First-principles data

DFT (r2SCAN) predicts that the (0001) surface of Be2GeO4 (space group R-3) has an E_surf of 1.41 J/m².